Simulation summary

Calculations on monoclinic Ba₈IrF₂ (barium iridium fluoride) (C2/m, #12) with r2SCAN+rVV10 yield an elastic constant (C11) of 17.8 GPa, an elastic constant (C12) of 11.9 GPa, an elastic constant (C13) of 7.4 GPa, an elastic constant (C22) of 16.6 GPa, an elastic constant (C23) of 5.2 GPa and an elastic constant (C33) of 23.7 GPa. Calculations on monoclinic Sr₂Zn(OH)₆ (strontium hexahydroxozincate) (P2₁/c, #14) with r2SCAN yield an elastic constant (C46) of -0.1 GPa. Calculations on monoclinic PtGe₂Te₂Se₂ (C2/m, #12) with r2SCAN+rVV10 yield an elastic constant (C11) of 126 GPa, an elastic constant (C12) of 29.4 GPa, an elastic constant (C13) of 17.5 GPa, an elastic constant (C22) of 111 GPa, an elastic constant (C23) of 23.7 GPa and an elastic constant (C33) of 28.7 GPa. Calculations on rhombohedral intermetallic Y₄Ir₃ (R-3m, #166) with r2SCAN yield an elastic constant (C11) of 166 GPa, an elastic constant (C12) of 79.3 GPa, an elastic constant (C13) of 85.3 GPa, an elastic constant (C33) of 145 GPa, an elastic constant (C44) of 58.0 GPa and an elastic constant (C14) of 17.0 GPa.